Calculated properties

1. Ru1 Y6 Zn5 (Cmmm): r²SCAN ΔHf -0.41 eV per atom
2. Mn2 O5 Tm1 (Pbam): r2SCAN+U cell volume per atom 10.7 Å^3/atom